First-principles data

Compound & Case & Theory & Remark & Initial-state In 1s binding-energy shift (relative to its element's mean in the defect-free film) [eV] & Initial-state In 1s binding-energy shift (relative to the same atom without the defect) [eV] \\
\hline
amorphous InGaZnO4 & In atom (bonded to 5 O; 3.72 Å from the defect) at an O vacancy holding one H (charge -1; as H on metal; the missing O was bonded to 1 In and 2 Ga; nearest metals Ga at 1.5 Å, Zn at 1.6 Å, Zn at 2.3 Å, Ga at 2.5 Å and Ga at 3.0 Å) & DFT-r2SCAN & not checked against measurements; a learned potential made the glass; metals trap two of the electrons, and in HSE06 such forms are almost never as stable as charge +1; without the cell's charged background, about 0.2 eV higher per unit of positive charge; with the core hole its sign may differ & 0.08 & -0.18 \\